First-principles data

LAK gives Mg in I4/mmm, No. 139 (remark: not checked against measurements; the lattice has imaginary phonons at 295 K in one or more functionals) a ballistic-limit conductance per cross-sectional area, current crossing the (001) plane of 0.911 ×10¹⁵ S/m², a ballistic-limit conductance per cross-sectional area, current crossing the (100) plane of 0.912 ×10¹⁵ S/m², a ballistic-limit conductance per cross-sectional area, current crossing the (110) plane of 0.914 ×10¹⁵ S/m², a ballistic-limit conductance per cross-sectional area, current crossing the (101) plane of 0.911 ×10¹⁵ S/m², a ballistic-limit conductance per cross-sectional area, current crossing the (111) plane of 0.913 ×10¹⁵ S/m² and an average Sharvin conductance per unit area over all plane orientations of 0.910 ×10¹⁵ S/m².
rev-vdW-DF2 predicts that the (CH3)3CN* + O* → CH3C(CH2)(CH3)N* + OH* step on the (110) surface of W (remark: not checked against measurements) has an energy change of the surface reaction, each species adsorbed on its own of 0.97 eV.
r²SCAN+rVV10 gives the reaction N-H* + SiH2(NHtBu)2 → N-SiH(NHtBu)2* + H2 (first ligand exchange) on β-phase Si3N4(0001) at coverages of 6.0 NH2 nm⁻² and 6.0 NH nm⁻² (1.50 nm² cell) (remark: this method missed its lab check on barriers; a higher saddle may lie on the way) an activation energy from the adsorbed state of 1.35 eV, an energy of the activated complex with the isolated reactants taken as zero of 0.72 eV, a reverse barrier from the adsorbed products of 1.91 eV and an overall barrier Eb (biggest climb from any state to a downstream state, up to and including desorption) of 1.35 eV.
DFT (r2SCAN) predicts that an O atom (bonded to 1 In and 3 Zn at 1.99 to 2.22 Å) in amorphous In-Ga-Zn oxide (In:Ga:Zn = 2:1:1) (defect-free, quenched sample 6) (remark: such values missed their lab check; a learned potential made the glass) has a ¹⁷O quadrupolar coupling constant C_Q of -1.78 MHz and a quadrupolar asymmetry of 0.47.
r²SCAN + SOC + Boltzmann transport with a constant mean free path gives LiYCu2P2 in P-3m1 (r2SCAN structure) (remark: not checked against measurements) a transverse ordinary magnetoresistance Δρ/ρ0 (three-axis mean, B × mean free path = 100 T·nm) of 2.1 %, a transverse ordinary magnetoresistance Δρ/ρ0 (three-axis mean, B × mean free path = 1000 T·nm) of 110 %, a longitudinal orbital magnetoresistance Δρ/ρ at Bℓ = 100 T nm, averaged over three axes of 0.83 % and a longitudinal orbital magnetoresistance Δρ/ρ at Bℓ = 1000 T nm, averaged over three axes of 26 %.
rev-vdW-DF2//r²SCAN+rVV10 gives the reaction InMe3 → InMe2* + Me* (InMe3 = trimethylindium) at a full inhibitor layer of butanethiol (bound by BuSH → C4H9S* + ½ H2; 5.9 per nm²), less one molecule per cell, on clean molybdenum (110) surface (1.54 nm² cell) (remark: not checked against measurements; other bonds change too; the inhibitors move aside, over an unknown barrier) a final-state energy with products adsorbed, relative to reactants at infinite separation of -1.33 eV.
r²SCAN+rVV10 gives fluorinated wurtzite ZnO(0001), with 5.6 bridging F per nm², after adsorbing 1.8 HF per nm² (1.08 nm² cell) (remark: a rebuilt layer, which a real surface needn't reach; the polar slab has an unscreened field) a ΔE_vac vs. the unmodified surface (referenced to the potential deep in the slab) of -0.46 eV.
B2GP-PLYP-D3(BJ)//ωB97X-D3(BJ) gives the gas-phase dissociative electron attachment e⁻ + Ti(NMe2)3 → Ti(NMe2)2 + NMe2⁻ (remark: not checked against measurements) a thermochemical reaction threshold ΔE(0 K) of 3.20 eV.